Relaxed structures from a DFT study of Ir(EtCp)(CO)2 adsorbed on Ir(111) precovered with 5.6 NH per nm²

They can include metastable forms and reference structures, such as a clean host or a free molecule. Learned potentials proposed many of the starting structures, and made any amorphous part.

A slab (C9H18Ir151N9O2), relaxed in rev-vdW-DF2 with the first 100 atoms held:
189
Lattice="13.643 0 0 -6.8215 11.8152 0 0 0 32.5" pbc="T T F"
Ir 1.364 0.788 6
Ir 4.093 0.788 6
Ir 6.821 0.788 6
Ir 9.55 0.788 6
Ir 12.279 0.788 6
Ir 0 3.151 6
Ir 2.729 3.151 6
Ir 5.457 3.151 6
Ir 8.186 3.151 6
Ir 10.914 3.151 6
Ir -1.364 5.514 6
Ir 1.364 5.514 6
Ir 4.093 5.514 6
Ir 6.822 5.514 6
Ir 9.55 5.514 6
Ir -2.729 7.877 6
Ir 0 7.877 6
Ir 2.729 7.877 6
Ir 5.457 7.877 6
Ir 8.186 7.877 6
Ir -4.093 10.24 6
Ir -1.364 10.24 6
Ir 1.364 10.24 6
Ir 4.093 10.24 6
Ir 6.822 10.24 6
Ir 0 0 8.228
Ir 2.729 0 8.228
Ir 5.457 0 8.228
Ir 8.186 0 8.228
Ir 10.914 0 8.228
Ir -1.364 2.363 8.228
Ir 1.364 2.363 8.228
Ir 4.093 2.363 8.228
Ir 6.822 2.363 8.228
Ir 9.55 2.363 8.228
Ir -2.729 4.726 8.228
Ir 0 4.726 8.228
Ir 2.729 4.726 8.228
Ir 5.457 4.726 8.228
Ir 8.186 4.726 8.228
Ir -4.093 7.089 8.228
Ir -1.364 7.089 8.228
Ir 1.364 7.089 8.228
Ir 4.093 7.089 8.228
Ir 6.821 7.089 8.228
Ir -5.457 9.452 8.228
Ir -2.729 9.452 8.228
Ir 0 9.452 8.228
Ir 2.729 9.452 8.228
Ir 5.457 9.452 8.228
Ir 0 1.575 10.456
Ir 2.729 1.575 10.456
Ir 5.457 1.575 10.456
Ir 8.186 1.575 10.456
Ir 10.914 1.575 10.456
Ir -1.364 3.938 10.456
Ir 1.364 3.938 10.456
Ir 4.093 3.938 10.456
Ir 6.822 3.938 10.456
Ir 9.55 3.938 10.456
Ir -2.729 6.301 10.456
Ir 0 6.301 10.456
Ir 2.729 6.301 10.456
Ir 5.457 6.301 10.456
Ir 8.186 6.301 10.456
Ir -4.093 8.665 10.456
Ir -1.364 8.665 10.456
Ir 1.364 8.665 10.456
Ir 4.093 8.665 10.456
Ir 6.821 8.665 10.456
Ir -5.457 11.027 10.456
Ir -2.729 11.027 10.456
Ir 0 11.027 10.456
Ir 2.729 11.027 10.456
Ir 5.457 11.027 10.456
Ir 1.364 0.788 12.684
Ir 4.093 0.788 12.684
Ir 6.821 0.788 12.684
Ir 9.55 0.788 12.684
Ir 12.279 0.788 12.684
Ir 0 3.151 12.684
Ir 2.729 3.151 12.684
Ir 5.457 3.151 12.684
Ir 8.186 3.151 12.684
Ir 10.914 3.151 12.684
Ir -1.364 5.514 12.684
Ir 1.364 5.514 12.684
Ir 4.093 5.514 12.684
Ir 6.822 5.514 12.684
Ir 9.55 5.514 12.684
Ir -2.729 7.877 12.684
Ir 0 7.877 12.684
Ir 2.729 7.877 12.684
Ir 5.457 7.877 12.684
Ir 8.186 7.877 12.684
Ir -4.093 10.24 12.684
Ir -1.364 10.24 12.684
Ir 1.364 10.24 12.684
Ir 4.093 10.24 12.684
Ir 6.822 10.24 12.684
Ir 5.45 9.454 14.843
Ir 2.735 0.005 14.902
Ir 8.184 0.004 14.873
Ir 13.634 0.003 14.916
Ir 1.365 2.371 14.906
Ir 4.095 2.364 14.941
Ir 6.828 2.384 14.929
Ir 9.534 2.37 14.904
Ir 12.28 2.352 14.911
Ir -2.724 4.716 14.906
Ir 0.002 4.725 14.899
Ir 2.725 4.721 14.905
Ir 5.464 4.712 14.916
Ir 8.185 4.736 14.882
Ir -4.077 7.095 14.919
Ir -1.37 7.087 14.912
Ir 1.372 7.096 14.911
Ir 4.076 7.099 14.916
Ir 6.8 7.093 14.872
Ir -5.444 9.438 14.944
Ir -2.73 9.437 14.899
Ir -0.01 9.459 14.917
Ir 2.731 9.463 14.909
Ir -1.356 11.809 14.911
Ir 4.089 11.804 14.908
Ir 9.583 3.948 17.045
Ir 5.475 1.583 17.102
Ir 10.902 1.562 17.08
Ir -1.431 3.921 17.107
Ir -0.002 6.345 17.077
Ir 5.489 6.307 17.079
Ir 8.159 6.352 17.057
Ir -1.41 8.617 17.131
Ir 6.828 8.636 17.096
Ir 1.351 8.675 17.093
Ir 4.113 8.681 17.121
Ir -5.441 11.001 17.092
Ir -2.727 10.996 17.057
Ir 5.456 10.997 17.116
Ir 4.178 3.928 17.221
Ir -2.685 6.27 17.161
Ir -0.083 1.51 17.263
Ir 2.796 1.502 17.254
Ir 8.187 1.614 17.263
Ir 2.727 6.413 17.272
Ir -0.079 10.986 17.298
Ir 2.754 11.007 17.285
Ir 1.341 3.944 17.427
Ir 6.888 3.981 17.365
Ir -4.143 8.668 17.353
N 1.363 0.665 18.433
N 4.191 5.586 18.404
N 5.485 9.439 18.395
N 6.726 0.837 18.461
N 9.645 0.853 18.459
N -0.21 3.129 18.473
N 2.866 3.081 18.474
N 1.271 5.693 18.478
N 1.345 10.125 18.462
Ir 8.72 5.04 19.233
C -2.414 6.755 19.237
C -1.951 8.204 19.16
C 6.817 4.229 19.324
C -3.207 8.988 19.298
H 4.261 5.538 19.427
H 5.503 9.431 19.42
H 1.366 0.674 19.459
H 6.715 0.885 19.486
H 9.678 0.907 19.483
H -0.285 3.111 19.496
H 2.963 3.054 19.497
H 1.248 5.757 19.502
H 1.356 10.098 19.487
C -4.335 8.132 19.551
H -3.191 10.042 19.601
H -1.7 6.053 19.686
H -1.104 8.497 19.802
C -3.796 6.75 19.866
H 7.842 9.642 19.914
H 7.226 7.98 20.025
O 6.08 4.093 20.254
C 8.082 8.63 20.277
C 9.443 3.922 20.523
H -3.724 6.647 20.966
O 9.97 3.135 21.209
C 8.276 8.658 21.802
H -4.478 9.245 22.081
H 8.389 7.647 22.217
H 7.401 9.117 22.288

A slab (C9H18Ir151N9O2), relaxed in rev-vdW-DF2 with the first 100 atoms held:
189
Lattice="13.643 0 0 -6.8215 11.8152 0 0 0 32.5" pbc="T T F"
Ir 1.364 0.788 6
Ir 4.093 0.788 6
Ir 6.821 0.788 6
Ir 9.55 0.788 6
Ir 12.279 0.788 6
Ir 0 3.151 6
Ir 2.729 3.151 6
Ir 5.457 3.151 6
Ir 8.186 3.151 6
Ir 10.914 3.151 6
Ir -1.364 5.514 6
Ir 1.364 5.514 6
Ir 4.093 5.514 6
Ir 6.822 5.514 6
Ir 9.55 5.514 6
Ir -2.729 7.877 6
Ir 0 7.877 6
Ir 2.729 7.877 6
Ir 5.457 7.877 6
Ir 8.186 7.877 6
Ir -4.093 10.24 6
Ir -1.364 10.24 6
Ir 1.364 10.24 6
Ir 4.093 10.24 6
Ir 6.822 10.24 6
Ir 0 0 8.228
Ir 2.729 0 8.228
Ir 5.457 0 8.228
Ir 8.186 0 8.228
Ir 10.914 0 8.228
Ir -1.364 2.363 8.228
Ir 1.364 2.363 8.228
Ir 4.093 2.363 8.228
Ir 6.822 2.363 8.228
Ir 9.55 2.363 8.228
Ir -2.729 4.726 8.228
Ir 0 4.726 8.228
Ir 2.729 4.726 8.228
Ir 5.457 4.726 8.228
Ir 8.186 4.726 8.228
Ir -4.093 7.089 8.228
Ir -1.364 7.089 8.228
Ir 1.364 7.089 8.228
Ir 4.093 7.089 8.228
Ir 6.821 7.089 8.228
Ir -5.457 9.452 8.228
Ir -2.729 9.452 8.228
Ir 0 9.452 8.228
Ir 2.729 9.452 8.228
Ir 5.457 9.452 8.228
Ir 0 1.575 10.456
Ir 2.729 1.575 10.456
Ir 5.457 1.575 10.456
Ir 8.186 1.575 10.456
Ir 10.914 1.575 10.456
Ir -1.364 3.938 10.456
Ir 1.364 3.938 10.456
Ir 4.093 3.938 10.456
Ir 6.822 3.938 10.456
Ir 9.55 3.938 10.456
Ir -2.729 6.301 10.456
Ir 0 6.301 10.456
Ir 2.729 6.301 10.456
Ir 5.457 6.301 10.456
Ir 8.186 6.301 10.456
Ir -4.093 8.665 10.456
Ir -1.364 8.665 10.456
Ir 1.364 8.665 10.456
Ir 4.093 8.665 10.456
Ir 6.821 8.665 10.456
Ir -5.457 11.027 10.456
Ir -2.729 11.027 10.456
Ir 0 11.027 10.456
Ir 2.729 11.027 10.456
Ir 5.457 11.027 10.456
Ir 1.364 0.788 12.684
Ir 4.093 0.788 12.684
Ir 6.821 0.788 12.684
Ir 9.55 0.788 12.684
Ir 12.279 0.788 12.684
Ir 0 3.151 12.684
Ir 2.729 3.151 12.684
Ir 5.457 3.151 12.684
Ir 8.186 3.151 12.684
Ir 10.914 3.151 12.684
Ir -1.364 5.514 12.684
Ir 1.364 5.514 12.684
Ir 4.093 5.514 12.684
Ir 6.822 5.514 12.684
Ir 9.55 5.514 12.684
Ir -2.729 7.877 12.684
Ir 0 7.877 12.684
Ir 2.729 7.877 12.684
Ir 5.457 7.877 12.684
Ir 8.186 7.877 12.684
Ir -4.093 10.24 12.684
Ir -1.364 10.24 12.684
Ir 1.364 10.24 12.684
Ir 4.093 10.24 12.684
Ir 6.822 10.24 12.684
Ir 0 0.006 14.871
Ir 8.184 0.001 14.876
Ir 1.366 2.347 14.901
Ir 4.108 2.368 14.883
Ir 6.828 2.375 14.947
Ir 9.534 2.369 14.904
Ir 12.275 2.356 14.912
Ir -2.724 4.72 14.902
Ir -0.002 4.733 14.875
Ir 2.733 4.724 14.93
Ir 5.465 4.728 14.938
Ir 8.186 4.738 14.884
Ir -4.078 7.099 14.928
Ir -1.37 7.089 14.906
Ir 1.371 7.097 14.889
Ir 4.082 7.089 14.897
Ir 6.808 7.084 14.877
Ir -2.731 9.44 14.884
Ir 0.004 9.457 14.945
Ir 2.722 9.456 14.94
Ir 5.453 9.462 14.881
Ir -4.097 11.808 14.909
Ir -1.352 11.812 14.932
Ir 4.089 11.798 14.915
Ir -5.438 9.447 14.951
Ir 9.592 3.948 17.046
Ir -2.777 10.979 17.05
Ir 2.769 1.554 17.099
Ir 10.893 1.583 17.069
Ir -1.391 3.942 17.133
Ir 1.305 3.904 17.096
Ir -0.014 6.301 17.072
Ir 8.191 6.317 17.063
Ir -1.45 8.633 17.121
Ir 6.825 8.635 17.072
Ir 4.133 8.709 17.137
Ir -5.435 11.026 17.147
Ir 5.487 11.035 17.109
Ir 0.001 1.559 17.23
Ir 5.442 1.597 17.196
Ir 4.096 3.919 17.179
Ir -2.695 6.276 17.162
Ir 2.682 6.282 17.224
Ir 1.368 8.614 17.192
Ir 8.205 1.596 17.257
Ir 5.489 6.312 17.258
Ir -0.076 10.987 17.286
Ir 2.81 10.996 17.306
Ir 6.903 3.974 17.353
Ir -4.159 8.66 17.376
N 4.04 2.343 18.448
N -0.038 3.2 18.436
N 4.078 5.481 18.434
N 5.488 7.972 18.432
N 1.358 10.165 18.449
N 6.824 11.731 18.444
N 6.766 0.816 18.455
N 9.666 0.852 18.463
N 1.258 7.034 18.456
Ir 8.707 5.016 19.248
C -2.413 6.744 19.236
C -1.958 8.196 19.157
C 6.821 4.176 19.318
C -3.216 8.974 19.312
H 6.747 0.87 19.48
H 9.693 0.92 19.486
H 4.111 2.397 19.471
H -0.044 3.205 19.461
H 4.116 5.415 19.458
H 1.257 7.048 19.483
H 5.501 7.972 19.457
H 1.355 10.129 19.475
H 6.812 11.735 19.469
C -4.335 8.11 19.573
H -3.199 10.027 19.616
H -1.691 6.042 19.671
H -1.106 8.498 19.792
C -3.792 6.728 19.874
H 7.653 9.459 19.851
O 6.074 3.984 20.235
H 7.343 7.776 20.324
C 8.097 8.581 20.344
C 9.419 3.891 20.54
H -3.717 6.622 20.974
O 9.934 3.097 21.227
C 8.439 8.92 21.803
H -4.458 9.728 21.855
H 8.844 8.05 22.34
H 7.54 9.254 22.341

A slab (C9H18Ir151N9O2), relaxed in rev-vdW-DF2 with the first 100 atoms held:
189
Lattice="13.643 0 0 -6.8215 11.8152 0 0 0 32.5" pbc="T T F"
Ir 1.364 0.788 6
Ir 4.093 0.788 6
Ir 6.821 0.788 6
Ir 9.55 0.788 6
Ir 12.279 0.788 6
Ir 0 3.151 6
Ir 2.729 3.151 6
Ir 5.457 3.151 6
Ir 8.186 3.151 6
Ir 10.914 3.151 6
Ir -1.364 5.514 6
Ir 1.364 5.514 6
Ir 4.093 5.514 6
Ir 6.822 5.514 6
Ir 9.55 5.514 6
Ir -2.729 7.877 6
Ir 0 7.877 6
Ir 2.729 7.877 6
Ir 5.457 7.877 6
Ir 8.186 7.877 6
Ir -4.093 10.24 6
Ir -1.364 10.24 6
Ir 1.364 10.24 6
Ir 4.093 10.24 6
Ir 6.822 10.24 6
Ir 0 0 8.228
Ir 2.729 0 8.228
Ir 5.457 0 8.228
Ir 8.186 0 8.228
Ir 10.914 0 8.228
Ir -1.364 2.363 8.228
Ir 1.364 2.363 8.228
Ir 4.093 2.363 8.228
Ir 6.822 2.363 8.228
Ir 9.55 2.363 8.228
Ir -2.729 4.726 8.228
Ir 0 4.726 8.228
Ir 2.729 4.726 8.228
Ir 5.457 4.726 8.228
Ir 8.186 4.726 8.228
Ir -4.093 7.089 8.228
Ir -1.364 7.089 8.228
Ir 1.364 7.089 8.228
Ir 4.093 7.089 8.228
Ir 6.821 7.089 8.228
Ir -5.457 9.452 8.228
Ir -2.729 9.452 8.228
Ir 0 9.452 8.228
Ir 2.729 9.452 8.228
Ir 5.457 9.452 8.228
Ir 0 1.575 10.456
Ir 2.729 1.575 10.456
Ir 5.457 1.575 10.456
Ir 8.186 1.575 10.456
Ir 10.914 1.575 10.456
Ir -1.364 3.938 10.456
Ir 1.364 3.938 10.456
Ir 4.093 3.938 10.456
Ir 6.822 3.938 10.456
Ir 9.55 3.938 10.456
Ir -2.729 6.301 10.456
Ir 0 6.301 10.456
Ir 2.729 6.301 10.456
Ir 5.457 6.301 10.456
Ir 8.186 6.301 10.456
Ir -4.093 8.665 10.456
Ir -1.364 8.665 10.456
Ir 1.364 8.665 10.456
Ir 4.093 8.665 10.456
Ir 6.821 8.665 10.456
Ir -5.457 11.027 10.456
Ir -2.729 11.027 10.456
Ir 0 11.027 10.456
Ir 2.729 11.027 10.456
Ir 5.457 11.027 10.456
Ir 1.364 0.788 12.684
Ir 4.093 0.788 12.684
Ir 6.821 0.788 12.684
Ir 9.55 0.788 12.684
Ir 12.279 0.788 12.684
Ir 0 3.151 12.684
Ir 2.729 3.151 12.684
Ir 5.457 3.151 12.684
Ir 8.186 3.151 12.684
Ir 10.914 3.151 12.684
Ir -1.364 5.514 12.684
Ir 1.364 5.514 12.684
Ir 4.093 5.514 12.684
Ir 6.822 5.514 12.684
Ir 9.55 5.514 12.684
Ir -2.729 7.877 12.684
Ir 0 7.877 12.684
Ir 2.729 7.877 12.684
Ir 5.457 7.877 12.684
Ir 8.186 7.877 12.684
Ir -4.093 10.24 12.684
Ir -1.364 10.24 12.684
Ir 1.364 10.24 12.684
Ir 4.093 10.24 12.684
Ir 6.822 10.24 12.684
Ir 5.453 9.457 14.844
Ir -0.001 0 14.921
Ir 5.464 0 14.89
Ir 8.176 0.006 14.882
Ir 10.907 0.001 14.943
Ir 1.367 2.357 14.939
Ir 4.096 2.364 14.901
Ir 9.541 2.372 14.891
Ir 12.277 2.353 14.887
Ir -2.72 4.723 14.9
Ir -0.006 4.725 14.88
Ir 2.73 4.721 14.891
Ir 5.466 4.72 14.893
Ir 8.177 4.739 14.875
Ir -4.083 7.098 14.922
Ir -1.372 7.086 14.9
Ir 1.371 7.096 14.913
Ir 4.081 7.096 14.916
Ir 6.804 7.099 14.881
Ir -2.729 9.441 14.922
Ir -0.007 9.447 14.911
Ir 2.731 9.463 14.911
Ir -4.085 11.807 14.898
Ir 6.799 2.372 14.991
Ir -5.443 9.442 14.964
Ir 9.561 3.978 17.021
Ir 8.215 1.606 17.127
Ir -1.384 3.948 17.098
Ir 1.351 3.988 17.105
Ir 0 6.313 17.094
Ir 5.486 6.298 17.104
Ir 8.158 6.348 17.066
Ir -1.409 8.589 17.131
Ir 6.828 8.635 17.11
Ir 1.36 8.661 17.106
Ir 4.109 8.675 17.124
Ir -5.422 11.033 17.135
Ir -2.711 11.009 17.083
Ir 5.468 10.979 17.113
Ir -0.003 1.581 17.23
Ir 2.708 1.615 17.242
Ir 10.946 1.577 17.211
Ir 4.139 3.948 17.173
Ir -2.687 6.274 17.164
Ir -0.004 10.996 17.204
Ir 5.518 1.579 17.253
Ir 2.725 6.393 17.287
Ir 2.752 11.021 17.289
Ir 6.924 3.944 17.398
Ir -4.142 8.675 17.374
N 4.117 2.408 18.445
N 1.278 5.518 18.431
N 4.173 5.557 18.418
N 5.482 9.425 18.404
N -1.392 11.748 18.439
N 1.361 0.727 18.473
N 9.533 0.867 18.457
N -1.363 2.462 18.454
N 1.349 10.141 18.458
Ir 8.719 5.023 19.245
C -2.414 6.742 19.239
C -1.958 8.195 19.166
C 6.822 4.191 19.344
C -3.223 8.966 19.323
H 4.243 5.497 19.441
H 5.492 9.409 19.429
H 1.346 0.751 19.498
H 9.566 0.904 19.483
H -1.408 2.464 19.48
H 4.185 2.476 19.469
H 1.246 5.522 19.455
H 1.321 10.132 19.483
H -1.359 11.759 19.466
C -4.339 8.101 19.575
H -3.227 10.014 19.637
H -1.691 6.041 19.675
H -1.107 8.484 19.807
C -3.792 6.723 19.876
H 7.832 9.604 19.943
H 7.219 7.94 20.037
O 6.079 4.041 20.271
C 8.073 8.588 20.299
C 9.514 3.885 20.467
H -3.713 6.617 20.975
O 10.125 3.087 21.07
C 8.261 8.603 21.824
H -4.498 9.194 22.111
H 8.384 7.589 22.23
H 7.382 9.05 22.312

A slab (C9H18Ir151N9O2), relaxed in rev-vdW-DF2 with the first 100 atoms held:
189
Lattice="13.643 0 0 -6.8215 11.8152 0 0 0 32.5" pbc="T T F"
Ir 1.364 0.788 6
Ir 4.093 0.788 6
Ir 6.821 0.788 6
Ir 9.55 0.788 6
Ir 12.279 0.788 6
Ir 0 3.151 6
Ir 2.729 3.151 6
Ir 5.457 3.151 6
Ir 8.186 3.151 6
Ir 10.914 3.151 6
Ir -1.364 5.514 6
Ir 1.364 5.514 6
Ir 4.093 5.514 6
Ir 6.822 5.514 6
Ir 9.55 5.514 6
Ir -2.729 7.877 6
Ir 0 7.877 6
Ir 2.729 7.877 6
Ir 5.457 7.877 6
Ir 8.186 7.877 6
Ir -4.093 10.24 6
Ir -1.364 10.24 6
Ir 1.364 10.24 6
Ir 4.093 10.24 6
Ir 6.822 10.24 6
Ir 0 0 8.228
Ir 2.729 0 8.228
Ir 5.457 0 8.228
Ir 8.186 0 8.228
Ir 10.914 0 8.228
Ir -1.364 2.363 8.228
Ir 1.364 2.363 8.228
Ir 4.093 2.363 8.228
Ir 6.822 2.363 8.228
Ir 9.55 2.363 8.228
Ir -2.729 4.726 8.228
Ir 0 4.726 8.228
Ir 2.729 4.726 8.228
Ir 5.457 4.726 8.228
Ir 8.186 4.726 8.228
Ir -4.093 7.089 8.228
Ir -1.364 7.089 8.228
Ir 1.364 7.089 8.228
Ir 4.093 7.089 8.228
Ir 6.821 7.089 8.228
Ir -5.457 9.452 8.228
Ir -2.729 9.452 8.228
Ir 0 9.452 8.228
Ir 2.729 9.452 8.228
Ir 5.457 9.452 8.228
Ir 0 1.575 10.456
Ir 2.729 1.575 10.456
Ir 5.457 1.575 10.456
Ir 8.186 1.575 10.456
Ir 10.914 1.575 10.456
Ir -1.364 3.938 10.456
Ir 1.364 3.938 10.456
Ir 4.093 3.938 10.456
Ir 6.822 3.938 10.456
Ir 9.55 3.938 10.456
Ir -2.729 6.301 10.456
Ir 0 6.301 10.456
Ir 2.729 6.301 10.456
Ir 5.457 6.301 10.456
Ir 8.186 6.301 10.456
Ir -4.093 8.665 10.456
Ir -1.364 8.665 10.456
Ir 1.364 8.665 10.456
Ir 4.093 8.665 10.456
Ir 6.821 8.665 10.456
Ir -5.457 11.027 10.456
Ir -2.729 11.027 10.456
Ir 0 11.027 10.456
Ir 2.729 11.027 10.456
Ir 5.457 11.027 10.456
Ir 1.364 0.788 12.684
Ir 4.093 0.788 12.684
Ir 6.821 0.788 12.684
Ir 9.55 0.788 12.684
Ir 12.279 0.788 12.684
Ir 0 3.151 12.684
Ir 2.729 3.151 12.684
Ir 5.457 3.151 12.684
Ir 8.186 3.151 12.684
Ir 10.914 3.151 12.684
Ir -1.364 5.514 12.684
Ir 1.364 5.514 12.684
Ir 4.093 5.514 12.684
Ir 6.822 5.514 12.684
Ir 9.55 5.514 12.684
Ir -2.729 7.877 12.684
Ir 0 7.877 12.684
Ir 2.729 7.877 12.684
Ir 5.457 7.877 12.684
Ir 8.186 7.877 12.684
Ir -4.093 10.24 12.684
Ir -1.364 10.24 12.684
Ir 1.364 10.24 12.684
Ir 4.093 10.24 12.684
Ir 6.822 10.24 12.684
Ir 6.818 11.813 14.846
Ir 2.734 -0.001 14.921
Ir 8.187 0.008 14.895
Ir 1.365 2.358 14.93
Ir 4.091 2.372 14.891
Ir 6.814 2.361 14.922
Ir 9.548 2.367 14.871
Ir 12.283 2.353 14.931
Ir -0.001 4.727 14.856
Ir 2.727 4.735 14.922
Ir 5.454 4.725 14.853
Ir 8.184 4.718 14.925
Ir 10.915 4.717 14.91
Ir -4.093 7.096 14.888
Ir -1.369 7.084 14.919
Ir 1.357 7.095 14.915
Ir 4.103 7.088 14.897
Ir 6.828 7.075 14.901
Ir -0.002 9.439 14.925
Ir -5.455 9.454 14.91
Ir -2.726 9.458 14.878
Ir 2.734 9.455 14.885
Ir 5.458 9.455 14.919
Ir -1.359 11.806 14.918
Ir 4.091 11.812 14.931
Ir -0.001 1.556 17.129
Ir 8.149 1.603 17.13
Ir 10.894 1.576 17.12
Ir -1.324 3.91 17.127
Ir 6.77 3.911 17.126
Ir -2.733 6.292 17.136
Ir -0.036 6.321 17.142
Ir 2.729 6.311 17.119
Ir 5.5 6.309 17.145
Ir -1.375 8.623 17.135
Ir 6.824 8.614 17.066
Ir -4.132 8.697 17.143
Ir -5.498 11.001 17.127
Ir 0.044 11.035 17.123
Ir 5.499 1.539 17.159
Ir 2.741 1.606 17.156
Ir 1.423 3.909 17.152
Ir 9.553 3.941 17.237
Ir 4.06 3.977 17.163
Ir 8.19 6.339 17.159
Ir 4.16 8.654 17.176
Ir -2.736 11.018 17.221
Ir 2.758 11.026 17.162
Ir 5.403 10.999 17.161
Ir 1.321 8.634 17.301
N 4.097 0.839 18.436
N 9.529 2.288 18.431
N 0.039 4.729 18.358
N 5.454 4.739 18.408
N 9.546 5.582 18.437
N 2.809 7.827 18.43
N -2.727 9.37 18.425
N 1.371 10.316 18.445
N 6.798 11.791 18.392
H 0.055 4.723 19.4
H 5.465 4.758 19.432
H -2.735 9.343 19.45
H 6.815 11.771 19.416
H 4.105 0.832 19.46
H 9.515 2.269 19.456
H 9.574 5.613 19.461
H 2.802 7.797 19.455
H 1.356 10.323 19.47
H 11.929 1.953 19.942
H 0.932 2.342 19.878
H 3.978 11.762 20.799
C 0.764 2.498 20.946
C 11.888 1.818 21.037
H 5.702 11.535 21.128
C 11.649 0.34 21.376
H 11.035 2.416 21.404
O -2.517 5.972 21.371
O 1.626 7.131 21.407
C -1.493 5.448 21.534
C -0.481 2.342 21.634
C 1.034 6.142 21.556
H 2.763 3.215 21.669
Ir 0.11 4.552 21.782
C 1.726 2.978 21.893
H 11.443 0.2 22.448
C -0.251 2.657 23.031
C 1.107 3.03 23.195
H -1.002 2.615 23.817
H 1.586 3.332 24.121

A slab (C9H18Ir151N9O2), relaxed in rev-vdW-DF2 with the first 100 atoms held:
189
Lattice="13.643 0 0 -6.8215 11.8152 0 0 0 32.5" pbc="T T F"
Ir 1.364 0.788 6
Ir 4.093 0.788 6
Ir 6.822 0.788 6
Ir 9.55 0.788 6
Ir 12.279 0.788 6
Ir 0 3.151 6
Ir 2.729 3.151 6
Ir 5.457 3.151 6
Ir 8.186 3.151 6
Ir 10.914 3.151 6
Ir -1.364 5.514 6
Ir 1.364 5.514 6
Ir 4.093 5.514 6
Ir 6.822 5.514 6
Ir 9.55 5.514 6
Ir -2.729 7.877 6
Ir 0 7.877 6
Ir 2.729 7.877 6
Ir 5.457 7.877 6
Ir 8.186 7.877 6
Ir -4.093 10.24 6
Ir -1.364 10.24 6
Ir 1.364 10.24 6
Ir 4.093 10.24 6
Ir 6.822 10.24 6
Ir 0 0 8.228
Ir 2.729 0 8.228
Ir 5.457 0 8.228
Ir 8.186 0 8.228
Ir 10.914 0 8.228
Ir -1.364 2.363 8.228
Ir 1.364 2.363 8.228
Ir 4.093 2.363 8.228
Ir 6.822 2.363 8.228
Ir 9.55 2.363 8.228
Ir -2.729 4.726 8.228
Ir 0 4.726 8.228
Ir 2.729 4.726 8.228
Ir 5.457 4.726 8.228
Ir 8.186 4.726 8.228
Ir -4.093 7.089 8.228
Ir -1.364 7.089 8.228
Ir 1.364 7.089 8.228
Ir 4.093 7.089 8.228
Ir 6.822 7.089 8.228
Ir -5.457 9.452 8.228
Ir -2.729 9.452 8.228
Ir 0 9.452 8.228
Ir 2.729 9.452 8.228
Ir 5.457 9.452 8.228
Ir 0 1.575 10.456
Ir 2.729 1.575 10.456
Ir 5.457 1.575 10.456
Ir 8.186 1.575 10.456
Ir 10.914 1.575 10.456
Ir -1.364 3.938 10.456
Ir 1.364 3.938 10.456
Ir 4.093 3.938 10.456
Ir 6.822 3.938 10.456
Ir 9.55 3.938 10.456
Ir -2.729 6.301 10.456
Ir 0 6.301 10.456
Ir 2.729 6.301 10.456
Ir 5.457 6.301 10.456
Ir 8.186 6.301 10.456
Ir -4.093 8.664 10.456
Ir -1.364 8.664 10.456
Ir 1.364 8.664 10.456
Ir 4.093 8.664 10.456
Ir 6.822 8.664 10.456
Ir -5.457 11.028 10.456
Ir -2.729 11.028 10.456
Ir 0 11.028 10.456
Ir 2.729 11.028 10.456
Ir 5.457 11.028 10.456
Ir 1.364 0.788 12.684
Ir 4.093 0.788 12.684
Ir 6.822 0.788 12.684
Ir 9.55 0.788 12.684
Ir 12.279 0.788 12.684
Ir 0 3.151 12.684
Ir 2.729 3.151 12.684
Ir 5.457 3.151 12.684
Ir 8.186 3.151 12.684
Ir 10.914 3.151 12.684
Ir -1.364 5.514 12.684
Ir 1.364 5.514 12.684
Ir 4.093 5.514 12.684
Ir 6.822 5.514 12.684
Ir 9.55 5.514 12.684
Ir -2.729 7.877 12.684
Ir 0 7.877 12.684
Ir 2.729 7.877 12.684
Ir 5.457 7.877 12.684
Ir 8.186 7.877 12.684
Ir -4.093 10.24 12.684
Ir -1.364 10.24 12.684
Ir 1.364 10.24 12.684
Ir 4.093 10.24 12.684
Ir 6.822 10.24 12.684
Ir 6.818 11.814 14.847
Ir 2.734 -0.001 14.922
Ir 8.187 0.008 14.895
Ir -1.36 2.353 14.932
Ir 1.365 2.358 14.931
Ir 4.091 2.372 14.892
Ir 6.814 2.361 14.922
Ir 9.548 2.367 14.871
Ir -0.001 4.727 14.857
Ir 2.727 4.736 14.922
Ir 5.454 4.725 14.853
Ir 8.184 4.718 14.926
Ir 10.915 4.718 14.91
Ir -4.093 7.096 14.889
Ir -1.369 7.085 14.919
Ir 1.357 7.095 14.915
Ir 4.103 7.088 14.897
Ir 6.828 7.076 14.901
Ir -0.002 9.44 14.925
Ir -5.455 9.454 14.91
Ir -2.726 9.459 14.879
Ir 2.733 9.455 14.885
Ir 5.458 9.455 14.919
Ir -1.359 11.807 14.919
Ir 4.091 11.812 14.931
Ir -0.001 1.557 17.13
Ir 8.149 1.603 17.13
Ir 10.894 1.576 17.121
Ir -1.323 3.91 17.128
Ir 6.77 3.911 17.126
Ir -2.733 6.292 17.136
Ir -0.036 6.322 17.141
Ir 2.729 6.312 17.12
Ir 5.5 6.309 17.145
Ir -1.376 8.623 17.135
Ir 6.824 8.615 17.066
Ir -4.132 8.697 17.144
Ir -5.499 11.002 17.128
Ir 0.044 11.035 17.123
Ir 5.499 1.539 17.159
Ir 2.741 1.607 17.157
Ir 1.423 3.91 17.153
Ir 9.553 3.942 17.237
Ir 4.06 3.977 17.163
Ir 8.19 6.339 17.16
Ir 4.16 8.655 17.176
Ir -2.737 11.018 17.221
Ir 2.758 11.027 17.162
Ir 5.403 10.999 17.162
Ir 1.321 8.634 17.3
N 4.098 0.839 18.436
N 9.529 2.288 18.431
N 0.039 4.731 18.359
N 5.454 4.739 18.408
N 9.546 5.583 18.437
N 2.809 7.828 18.43
N -2.727 9.37 18.426
N 1.371 10.316 18.445
N 6.798 11.792 18.393
H 0.055 4.731 19.401
H 5.465 4.758 19.432
H 6.813 11.772 19.417
H 4.106 0.832 19.461
H 9.512 2.269 19.456
H 9.573 5.616 19.461
H 2.802 7.8 19.454
H -2.736 9.342 19.451
H 1.357 10.322 19.47
H 11.944 2.011 19.938
H 0.951 2.381 19.908
H 10.788 0.016 20.79
C 11.888 1.881 21.033
C 0.769 2.548 20.972
H 5.687 11.593 21.134
O -2.515 6.032 21.346
C 11.636 0.405 21.373
H 11.035 2.484 21.387
O 1.631 7.183 21.397
C -1.492 5.507 21.519
C 1.035 6.196 21.549
C -0.487 2.401 21.644
H 2.759 3.267 21.717
Ir 0.107 4.61 21.784
C 1.718 3.033 21.928
H 11.421 0.269 22.444
C -0.275 2.726 23.042
C 1.082 3.097 23.221
H -1.037 2.692 23.817
H 1.549 3.404 24.152
